[r²SCAN+rVV10//rev-vdW-DF2] adsorbed CH3 on the Al-terminated γ-phase TiAl(110) slab with a preadsorbed Cl coverage of 8.8 nm⁻², 1.37 nm² cell (remark: the same calculation in rev-vdW-DF2 missed its lab check on clean surfaces; the surface itself rearranges; the layer has a lower arrangement that the search missed; the search may have missed a lower arrangement of the layer; may include a further rebuilding of the surface; the layer is metastable; the slab's lower magnetic state isn't used): adsorption energy, with more negative values meaning stronger binding = -2.46 eV
[HSE06-D3//r²SCAN+rVV10] acetylacetone (enol) adsorbed on bare diamond(100), with symmetric dimers (2×1), coverage 0.99 per nm², intact (remark: the same calculation in r2SCAN+rVV10 missed its lab check; at best metastable, as a reacted form is lower in r2SCAN+rVV10): E_ad (negative values indicate attraction to the surface) = -5.52 eV
[ωB97M-V//r²SCAN+rVV10] CF2 adsorbed on Si(100)-(2×1), with one Br on each dimer atom, coverage 0.85 per nm², intact (remark: not checked against measurements; at best metastable, as a reacted form is lower in r2SCAN+rVV10): E_ad (negative values indicate attraction to the surface) = -0.14 eV
[r²SCAN+rVV10] RuCp2 adsorbed on InP(100)-(2×2), ending in P dimers with one H each, coverage 0.72 per nm², intact (remark: not checked against measurements): E_ad (negative values indicate attraction to the surface) = -0.66 eV
[rev-vdW-DF2] SiH3N(CH3)2 on Co/Si-terminated CoSi(100) with preadsorbed Cp (1.9 nm⁻²), 1.56 nm² cell (remark: this method missed its lab check on clean surfaces; it may split as it lands): adsorption energy, with more negative values meaning stronger binding = -1.88 eV
[RPBE//rev-vdW-DF2] SiH4 adsorbed on Ni-terminated δ-Ni2Si(100) (axes b < a < c) precovered with 5.7 CO per nm², 1.05 nm² cell (remark: the same calculation in rev-vdW-DF2 missed its lab check on clean surfaces; the layer rearranges into a higher form than its reference, and a lower one may exist; it may split as it lands): adsorption energy, with more negative values meaning stronger binding = -0.61 eV, adsorption energy relative to that on the clean surface (positive = destabilized) = 0.49 eV
[rev-vdW-DF2] CH3 adsorbed on Al/Ir-terminated IrAl(110) precovered with 2.9 CH2CHCH2 per nm², 1.02 nm² cell (remark: this method missed its lab check on clean surfaces): adsorption energy, with more negative values meaning stronger binding = -2.06 eV, adsorption energy relative to that on the clean surface (positive = destabilized) = -0.02 eV
[r²SCAN+rVV10] Ti(OiPr)4 adsorbed on Si0.5Ge0.5(100), with OH on each dimer's Si and H on its Ge, on alternate sides of the row, coverage 0.41 per nm², intact (remark: not checked against measurements; one random arrangement of the alloy): E_ad (negative values indicate attraction to the surface) = -1.30 eV
[optB88-vdW//rev-vdW-DF2] Pt(CH3)2(CO)2 adsorbed on Si-terminated PtSi(011) (axes b < a < c) precovered with 5.7 I per nm², 1.58 nm² cell (remark: the same calculation in rev-vdW-DF2 missed its lab check on clean surfaces; the surface itself rearranges): adsorption energy, with more negative values meaning stronger binding = -0.59 eV
[optB88-vdW//rev-vdW-DF2] adsorbed Al(C2H5)3 on the aluminum-terminated (110) surface of Al3Ti already bearing 5.0 C2H5 per square nanometer, 1.4 nm² cell (remark: the same calculation in rev-vdW-DF2 missed its lab check on clean surfaces; it may split as it lands): adsorption energy, with more negative values meaning stronger binding = -0.79 eV
[r²SCAN+rVV10//rev-vdW-DF2] cyclo[C(CH2CH3)CH2CH2CH2CH] adsorbed on Al-terminated NiAl(100) (remark: the same calculation in rev-vdW-DF2 missed its lab check): adsorption energy, with more negative values meaning stronger binding = -1.79 eV, energy of formation from CH4(g) and H2(g) = 4.87 eV
[HSE06-D3//r²SCAN+rVV10] AlHMe2 adsorbed on bare monoclinic ZrO2(-111), coverage 0.75 per nm², intact (remark: not checked against measurements; counts from the monomer, though the vapour can be largely dimers): E_ad (negative values indicate attraction to the surface) = -2.83 eV
[r²SCAN+rVV10] Al(111) with adsorbed N2O and no other surface species or termination layer, coverage 0.91 per nm², intact (remark: this method missed its lab check; at best metastable, as a reacted form is lower in r2SCAN+rVV10): E_ad (negative values indicate attraction to the surface) = -1.40 eV
[RPBE//rev-vdW-DF2] MoF6 adsorbed on Si-terminated tetragonal MoSi2(112) precovered with 7.3 H per nm², 1.24 nm² cell (remark: the same calculation in rev-vdW-DF2 missed its lab check on clean surfaces; the layer rearranges into a higher form than its reference, and a lower one may exist; a ligand has nearly left the adsorbed molecule): adsorption energy, with more negative values meaning stronger binding = -1.31 eV, adsorption energy relative to that on the clean surface (positive = destabilized) = 0.61 eV
[rev-vdW-DF2] ZnEt2 adsorbed on bare tetragonal W2N(001), of the β-Mo2N type, coverage 0.68 per nm², intact (remark: the same calculation in r2SCAN+rVV10 missed its lab check; the surface is metastable, as it has a lower form; at best metastable, as a reacted form is lower in r2SCAN+rVV10): E_ad (negative values indicate attraction to the surface) = -2.09 eV
[RPBE-D3//r²SCAN+rVV10] GaEt3 adsorbed on fluorinated anatase TiO2(101), with 5.2 terminal F and 5.2 bridging F per nm², coverage 0.86 per nm², intact (remark: not checked against measurements; partly dissociated, with a bond stretched by over 18%; the gap nearly closes, so it's sensitive to the cell and method): E_ad (negative values indicate attraction to the surface) = -0.91 eV
[HSE06-D3//r²SCAN+rVV10] WF6 adsorbed on bare tetragonal SrTiO3(001), TiO2-ended, coverage 0.83 per nm², intact (remark: not checked against measurements; the real surface's reconstruction is left out; at best metastable, as a reacted form is lower in r2SCAN+rVV10): E_ad (negative values indicate attraction to the surface) = -2.64 eV
[r²SCAN+rVV10] BCl3 over Pt(111) partly covered by a (2×2) O adlayer of one-quarter monolayer in fcc threefold hollows, coverage 0.94 per nm², intact (remark: not checked against measurements; partly dissociated, with a bond stretched by over 18%; a bond of the surface opens): E_ad (negative values indicate attraction to the surface) = -1.88 eV
[RPBE//rev-vdW-DF2] RhCl3 adsorbed on Rh(111) with an Si precoverage of 9.9 nm⁻², 1.01 nm² cell (remark: the same calculation in rev-vdW-DF2 missed its lab check on clean surfaces; a bond is so stretched that an adsorbate may be little more than its pieces; it may split as it lands): adsorption energy, with more negative values meaning stronger binding = -5.29 eV
[optB88-vdW//rev-vdW-DF2] SiH2Cl2 adsorbed on Ni/Si-terminated NiSi(111) precovered with 1.9 (EtCp) per nm², 1.54 nm² cell (remark: the same calculation in rev-vdW-DF2 missed its lab check on clean surfaces; an adsorbed state may be short-lived): adsorption energy, with more negative values meaning stronger binding = -0.62 eV
[RPBE-D3//r²SCAN+rVV10] atomic N adsorbed on fluorinated α-Al2O3(1-102), with 8.2 terminal F and 8.2 bridging F per nm², coverage 0.82 per nm² (remark: not checked against measurements; the surface is metastable, as it has a lower form): E_ad (negative values indicate attraction to the surface) = -0.07 eV, E_ad referenced to 0.5 N2 = 4.98 eV
[RPBE//rev-vdW-DF2] MoCl4 on the Si-terminated (110) surface of Mo3Si precovered with 14.8 H/nm², 1.35 nm² cell (remark: the same calculation in rev-vdW-DF2 missed its lab check on clean surfaces; an adsorbed state may be short-lived): adsorption energy, with more negative values meaning stronger binding = -1.02 eV
[RPBE//rev-vdW-DF2] Ru(Me-amd)2(CO)2 adsorbed on Ru(10-15) precovered with 17.7 Si per nm², 1.69 nm² cell, Me-amd: N,N'-dimethylacetamidinate (remark: the same calculation in rev-vdW-DF2 missed its lab check on clean surfaces; the layer is metastable): adsorption energy, with more negative values meaning stronger binding = -0.13 eV
[ωB97M-V//r²SCAN+rVV10] B2H6 adsorbed on bare Cu2O(111), coverage 0.81 per nm², intact (remark: not checked against measurements; at best metastable, as a reacted form is lower in r2SCAN+rVV10): E_ad (negative values indicate attraction to the surface) = -0.85 eV